First-principles data

As3 Ca5 in #193 by r2SCAN+rVV10 => volume per atom 25.9 Å^3/atom
Au1 In1 S2 in #166 by r²SCAN => total magnetic moment per atom 0.00 μ_B/atom
Ge1 O4 Tl4 in #82 by r²SCAN => volume per atom 22.4 Å^3/atom
NaTaN2 in R-3m by r2SCAN+rVV10 => volume per atom 11.8 Å^3/atom
Al1 Be2 Ir1 in #225 by GGA-PBE => total magnetic moment per atom 0.00 μ_B/atom
O8 P2 Rb1 Ta1 in #15, temperature: 300 by Boltzmann equation in PBEsol => mean relative phonon linewidth at 300 K (BTE, PBEsol) 8.5 %
Bi1 Cs1 F4 in #36 by r2SCAN with spin-orbit coupling => CBM Rashba splitting parameter calculated with r²SCAN 0.98 eV Å, single-axis share of the spin texture at the conduction band minimum in r²SCAN 100 %, r²SCAN-calculated overall uniaxial share of spin polarisation at the conduction band edge 100 %, r2SCAN VBM valley splitting 0.000 meV
K1 Li2 Pd2 in #129 by r2SCAN, from the optical spectrum => Drude plasma frequency 4.67 eV
Ge1 Mg2 Pt1 in #194 by r2SCAN, from the optical spectrum => Drude plasma frequency 4.10 eV
Ac2 Al1 Lu1 O6 in #225 by r²SCAN => density 9.47 g cm⁻³, signed distance to the hull of all other phases (positive above) 67 meV atom⁻¹, cohesive energy 6.82 eV per atom
Ge1 P1 Rh4 in #123, wavelength: 960, thickness: 10 by r²SCAN => minimum plasma frequency over polarization directions 6.85 eV, optical reflectance for 960 nm light 81 %, plasmonic quality factor −ε1/ε2 at 960 nm 1.54, CIELAB L* 76, colour coordinate a* -6, yellowness (b*) 0.00
Ac1 Bi1 Pd1 in #186 by r²SCAN => formation enthalpy -1.03 eV per atom
Ba7 C3 F8 N6 in #12 by r2SCAN, of the electrons alone, at long wavelengths => n 1.710, linear birefringence 0.180
KN3 in R-3m by GGA-PBE => total magnetic moment per atom 0.00 μ_B/atom
lead bromide iodide (PbIBr) in #31 by rev-vdW-DF2 => formation enthalpy -0.74 eV per atom
Na2Li2Cu4S5 in R-3m by r2SCAN, from the optical spectrum => Drude plasma frequency 2.57 eV